Calculated properties

hybrid DFT (HSE06) gives ScWN3 [C2/m] a mean distance from the Sc site to its 7 nearest neighbours of 2.301 Å.